Calculated properties

[r2SCAN+U] CoAs2O4 in P42/mbc: enthalpy of formation = -1.36 eV per atom
[HSE] SrCaBr2F2 in Pmma: volume = 22.6 Å3/atom